Ba2La4SO7 (R3m) by r2SCAN -> ρ 5.338 g/cm3, average nearest-neighbor distance 2.482 Å, cell length a 7.566 Å, lattice parameter c 18.34 Å, average distance from O to its 4 nearest neighbors 2.499 Å, average distance from S to its 4 nearest neighbors 2.876 Å
Cu6SnWSe7S (R3m) by r2SCAN -> ρ 5.991 g/cm3, average nearest-neighbor distance 2.382 Å, cell length a 7.930 Å, lattice parameter c 19.37 Å, average distance from Se to its 4 nearest neighbors 2.430 Å, average distance from S to its 4 nearest neighbors 2.352 Å
HgGaF4 (P-1) by r2SCAN+D3(BJ) -> ρ 6.784 g/cm3, average nearest-neighbor distance 1.931 Å, cell length a 3.822 Å, unit-cell edge length b 6.128 Å, lattice parameter c 8.004 Å, mean distance between the F site and its first-shell neighbors 1.993 Å
ZrPtO4 (I41md) by r2SCAN -> ρ 8.122 g/cm3, average nearest-neighbor distance 2.011 Å, cell length a 6.697 Å, lattice parameter c 6.388 Å, average nearest-neighbor distance at the 6-coordinate Zr site 2.083 Å
CsBaCO3F (P-6m2) by HSE06 -> ρ 4.144 g/cm3, average nearest-neighbor distance 1.935 Å, cell length a 5.599 Å, lattice parameter c 5.155 Å, average nearest-neighbor distance at the 8-coordinate Ba site 2.758 Å
ScZnPO (R-3m) by r2SCAN -> ρ 4.456 g/cm3, average nearest-neighbor distance 2.182 Å, cell length a 3.743 Å, lattice parameter c 28.99 Å, average nearest-neighbor distance at the 4-coordinate Sc site 2.171 Å
Sc4GaC2Sb (P-6m2) by r2SCAN -> ρ 4.663 g/cm3, average nearest-neighbor distance 2.478 Å, cell length a 3.365 Å, lattice parameter c 14.35 Å, average nearest-neighbor distance at the 12-coordinate Ga site 3.189 Å
AgHg2GaSe2S2 (Fmm2) by r2SCAN -> ρ 6.549 g/cm3, average nearest-neighbor distance 2.432 Å, cell length a 8.410 Å, unit-cell edge length b 8.453 Å, lattice parameter c 11.42 Å, average distance from Se to its 4 nearest neighbors 2.599 Å
W2TaMo3 (P4mm) by PBEsol -> ρ 14.67 g/cm3, average nearest-neighbor distance 2.726 Å, cell length a 3.157 Å, lattice parameter c 9.502 Å, average nearest-neighbor distance at the 14-coordinate W site 2.918 Å
Rh2CuSn (P4/mmm) by r2SCAN (remark: doubtful: two programs disagree under PBEsol) -> ρ 11.00 g/cm3
MoCu2Al (P63/mmc) by r2SCAN -> ρ 7.561 g/cm3, average nearest-neighbor distance 2.479 Å, cell length a 4.054 Å, lattice parameter c 7.717 Å, average nearest-neighbor distance at the 8-coordinate Mo site 2.638 Å
Hg6S5Se (Pmm2) by r2SCAN -> ρ 7.505 g/cm3, average nearest-neighbor distance 2.571 Å, cell length a 4.218 Å, unit-cell edge length b 12.67 Å, lattice parameter c 5.972 Å, average nearest-neighbor distance at the 4-coordinate Hg site 2.586 Å
Zr3Nb2WN6 (P3m1) by r2SCAN -> ρ 8.988 g/cm3, average nearest-neighbor distance 2.211 Å, cell length a 3.041 Å, lattice parameter c 16.78 Å, average nearest-neighbor distance at the 6-coordinate W site 2.181 Å
KPN2 (Fd-3m) by HSE06 -> ρ 3.194 g/cm3, average nearest-neighbor distance 1.973 Å, cell length a 7.417 Å, average nearest-neighbor distance at the 20-coordinate K site 3.130 Å
In4AlP3N2 (Cm) by r2SCAN -> ρ 5.031 g/cm3, average nearest-neighbor distance 2.205 Å, cell length a 19.84 Å, unit-cell edge length b 3.857 Å, lattice parameter c 5.420 Å, conventional-cell β 104.9 °
Cs2KZrOBr5 (I4mm) by HSE06 -> ρ 3.717 g/cm3, average nearest-neighbor distance 2.770 Å, cell length a 8.300 Å, lattice parameter c 10.53 Å, mean distance between the Br site and its first-shell neighbors 2.753 Å
CaAl2SeTe3 (P1) by PBEsol -> ρ 4.338 g/cm3, average nearest-neighbor distance 2.559 Å, cell length a 6.433 Å, unit-cell edge length b 6.598 Å, lattice parameter c 6.660 Å
Ca2La2Ir (P4/mmm) by r2SCAN -> ρ 4.935 g/cm3, average nearest-neighbor distance 3.064 Å, cell length a 5.608 Å, lattice parameter c 5.887 Å, average nearest-neighbor distance at the 6-coordinate Ir site 2.850 Å
Au3Pt (I4/mmm) by r2SCAN -> ρ 19.29 g/cm3, average nearest-neighbor distance 2.854 Å, cell length a 4.161 Å, lattice parameter c 7.817 Å, average nearest-neighbor distance at the 12-coordinate Au site 2.884 Å
KGaPH (P3m1) by r2SCAN -> ρ 2.936 g/cm3, average nearest-neighbor distance 2.055 Å, cell length a 3.922 Å, lattice parameter c 5.980 Å, average nearest-neighbor distance at the 3-coordinate K site 2.560 Å
Re2MoS5Se (Cm) by r2SCAN+D3(BJ) -> ρ 7.130 g/cm3, average nearest-neighbor distance 2.377 Å, cell length a 17.21 Å, unit-cell edge length b 3.092 Å, lattice parameter c 6.494 Å, conventional-cell β 107.5 °
InAlS2 (C2/c) by PBEsol -> ρ 3.668 g/cm3, average nearest-neighbor distance 2.431 Å, cell length a 9.815 Å, unit-cell edge length b 8.057 Å, lattice parameter c 5.886 Å, conventional-cell β 126.8 °
Cs2Hg2Br2ICl3 (Pm) by r2SCAN -> ρ 4.306 g/cm3, average nearest-neighbor distance 2.735 Å, cell length a 7.916 Å, unit-cell edge length b 6.437 Å, lattice parameter c 8.389 Å, conventional-cell β 107.0 °
InGaAlBAsN3 (P1) by PBEsol -> ρ 5.607 g/cm3, average nearest-neighbor distance 1.821 Å, cell length a 4.685 Å, unit-cell edge length b 4.720 Å, lattice parameter c 5.530 Å, ⟨dNN⟩ for As 2.101 Å
ZnPSe (Pmn21) by r2SCAN -> ρ 4.983 g/cm3, average nearest-neighbor distance 2.277 Å, cell length a 3.630 Å, unit-cell edge length b 5.197 Å, lattice parameter c 6.193 Å, average nearest-neighbor distance at the 6-coordinate Zn site 2.599 Å
TiZn3 (P63/mmc) by r2SCAN -> ρ 7.029 g/cm3, average nearest-neighbor distance 2.675 Å, cell length a 5.569 Å, lattice parameter c 4.293 Å, average nearest-neighbor distance at the 12-coordinate Ti site 2.740 Å
SbAlO3 (R3m) by r2SCAN -> ρ 5.723 g/cm3, average nearest-neighbor distance 1.890 Å, cell length a 5.397 Å, lattice parameter c 6.789 Å, average nearest-neighbor distance at the 6-coordinate Sb site 2.440 Å
MgSnO3 (Cmcm) by r2SCAN -> ρ 5.866 g/cm3, average nearest-neighbor distance 2.060 Å, cell length a 2.997 Å, unit-cell edge length b 9.777 Å, lattice parameter c 7.382 Å, average distance from Sn to its 6 nearest neighbors 2.071 Å
Y4HfRu (P4/mmm) by r2SCAN -> ρ 6.428 g/cm3, average nearest-neighbor distance 3.113 Å, cell length a 3.386 Å, lattice parameter c 14.31 Å, mean distance between the Y site and its first-shell neighbors 3.493 Å
PdAl2 (Fm-3m), (001) biaxial strain, ε = +1.2% by r2SCAN -> ρ 5.126 g/cm3, average nearest-neighbor distance 2.565 Å, min. Pd–1NN distance 2.565 Å, d_max from Pd to its first coordination shell 2.565 Å, out-of-plane strain ε⊥ for the (001) orientation -1.319 %
SrCa2Ag2Zn (C2/m) by r2SCAN -> ρ 4.705 g/cm3, average nearest-neighbor distance 3.191 Å, cell length a 10.59 Å, unit-cell edge length b 7.459 Å, lattice parameter c 8.454 Å, conventional-cell β 108.4 °
Cs2KAuF6 (Fm-3m) by r2SCAN -> ρ 5.126 g/cm3, average nearest-neighbor distance 2.395 Å, cell length a 9.275 Å, average nearest-neighbor distance at the 6-coordinate Au site 2.123 Å